Calculated properties

Ti₃FePd₁₂ (P-6m2, no. 187)
functional: MS0
largest spin moment on one atom: 3.630 μB